First-principles data

CsRbAgSbCl6 [#216]
functional: r2SCAN
remark: doubtful: the cell and its end members may not have kept one structure
energy of mixing from Cs2AgSbCl6 and Rb2AgSbCl6 in the Fm-3m structure: 0.402 meV/atom